Crystal; Space group; System; Functional; Remark; Result
SrAu2AgZn2; P-3m1, No. 164; -; WC; -; theoretical band gap 0.00 eV
PbCl4; C2/c, No. 15; -; LDA+SOC; -; lowest optical phonon at the zone centre (negative if imaginary) 30.20 cm⁻¹
MnNi2Zn4; R-3m, No. 166; -; HSE06; "doubtful; without LO-TO splitting"; top optical phonon 238 cm-1
half-Heusler TiPdGe; -; +1.5% biaxial strain parallel to (110); r2SCAN; -; "energy relative to the unstrained cell 5.614 meV/atom; mean in-plane stress, positive in tension 3.502 GPa"
Si3Ge7; R3m; +1% biaxial strain in the (0001) plane; HSE06; -; "theoretical smallest direct gap 0.947 eV; energy relative to the unstrained cell 2.672 meV/atom; mean in-plane stress, positive in tension 1.909 GPa"
Mg2Hg4TeSSe4; C2/m, No. 12; -; PET-MAD-S 1.6 (machine-learned potential); without LO-TO splitting; top optical phonon 250 cm-1
LaZnGe; P4/nmm, No. 129; -; optB88-vdW; -; volume 24.4 Å³/atom
GaAlN2; P3m1, No. 156; at 3 GPa; PBEsol; -; mean electron mass 0.24 m_e